Within r²SCAN, an In atom (bonded to 5 O; 3.37 Å from the defect) at interstitial H (charge -1; as H on metal; nearest metals Ga at 1.7 Å, In at 1.9 Å, Ga at 3.0 Å, In at 3.2 Å and In at 3.4 Å) in indium gallium oxide (amorphous, 2 In per 1 Ga) (remark: such values missed their lab check, which had only other elements; a learned potential made the glass; the structure isn't a minimum in HSE06; usually not the lowest form at this charge) is found to have a C_Q(¹¹⁵In) of 117 MHz and a ηQ of 0.50.
Within LDA, polar orthorhombic (Pca21) ZrO2 with Ho on 12.5% of the cation sites and compensating vacancies on 3.12% of the O sites (stress-free, one quasi-random Zr28Ho4O62 cell) (remark: a more distorted form of the stress-free polar phase is lower) is found to have a one third of the trace of the static dielectric tensor at fixed strain of 27.0, an εa at fixed strain (static, long axis) of 20.5, a low-frequency dielectric constant along [010], clamped cell of 25.5 and an εcc(0) at fixed strain, c being the polar axis of 34.9.
Within r²SCAN, an O atom (bonded to 2 Ga and 2 Zn; to 2 Ga and 1 Zn without the defect; 2.57 Å from the defect) at an O vacancy (charge +2; the missing O was bonded to 2 Ga and 1 Zn; nearest metals Ga at 2.0 Å, Ga at 2.3 Å, Zn at 2.5 Å, Ga at 3.1 Å and Ga at 3.4 Å) in gallium zinc oxide (amorphous, 2 Ga per 1 Zn) (remark: such values missed their lab check; a learned potential made the glass; includes a lasting rearrangement of the glass; the sign means little, as η is near 1) is found to have a NQCC C_Q for ¹⁷O of 2.91 MHz and a ηQ of 0.92.
Within LC-ωPBE-D3(BJ)/SMD//B3LYP-D4 with no outer waters and a literature proton hydration energy, the aqueous half-reaction [WOF(OH)3]⁻ + H2O + e⁻ ⇌ [WF(OH)5]²⁻ (remark: the same calculation in ωB97M-V/SMD missed its lab check; the method's mean absolute error on like measurements is 0.44 V) is found to have a standard redox potential (vs. SHE) of -1.90 V.